Simulation summary

CoReB (space group Pnma), (0 1 3) slab, spin-unpolarized / r2SCAN meta-GGA / work function φ 4.92 eV
GaFe2 (space group P4/mmm), (0 0 1) slab / r2SCAN meta-GGA / work function φ 4.47 eV
HgAgNb (space group Cmme), (0 0 1) slab / r2SCAN meta-GGA / work function φ 4.29 eV
Be4AgCu3 (space group P4/mmm), (1 1 0) slab / r2SCAN meta-GGA / work function φ 5.02 eV
Zn2AuAg (space group Fm-3m), (1 0 0) slab / r2SCAN meta-GGA / work function φ 4.26 eV
KB3CN2 (space group Amm2), (1 0 0) slab / r2SCAN meta-GGA / work function φ 1.59 eV
Cu2MgCa2 (space group Immm), (1 0 0) slab / r2SCAN meta-GGA / work function φ 2.49 eV
Cu6BaSi2 (space group Cmcm), (0 0 1) slab / r2SCAN meta-GGA / work function φ 2.33 eV
Ni5Sc3B2 (space group P4/mbm), (2 0 1) slab / r2SCAN meta-GGA / work function φ 3.67 eV
Al2Th (space group I4_1/amd), (1 1 2) slab / r2SCAN meta-GGA / work function φ 4.05 eV
Cr5B4 (space group P42/mmc), (110) surface / r2SCAN meta-GGA / work function φ 5.07 eV
Cu2Ba2Te (space group R-3m), (10-11) slab / DFT (PBEsol) / work function φ 1.70 eV
GaCo3 (space group P6_3/mmc), (21-30) slab / r2SCAN meta-GGA / work function φ 4.59 eV
ZrIrAs (space group P63mc), (10-10) surface / r2SCAN meta-GGA / work function φ 4.38 eV
orthorhombic Mn2B (space group Fddd), (1 1 1) slab / r2SCAN meta-GGA / work function φ 4.11 eV
ScMn4N5 (space group C2/m), (3 1 -2) slab / r2SCAN meta-GGA / work function φ 3.38 eV
Na3Bi4Te8 (space group P-3m1), (01-15) surface / r²SCAN+rVV10 / work function φ 4.67 eV
La2Au2In (space group P4/mbm), (201) surface / r²SCAN+rVV10 / work function φ 3.16 eV
Hf3Ge2As4 (space group Pnma), (1 2 0) slab / r²SCAN+rVV10 / work function φ 4.46 eV
Ni3Pd2Ga10 (space group R-3m), (01-18) surface, no spin / r2SCAN meta-GGA / work function φ 4.48 eV
PtSr2 (space group Pnma), (2 0 1) slab / r2SCAN meta-GGA / work function φ 2.78 eV
MnKTe2 (space group I-4m2), (1 1 0) slab / r2SCAN meta-GGA / work function φ 4.52 eV
Ni2Pd4Pt3 (space group I4/mmm), (001) surface / r2SCAN meta-GGA / work function φ 5.08 eV
Y3Ni3Ir (space group R-3), (11-20) surface, no spin / r2SCAN meta-GGA / work function φ 3.26 eV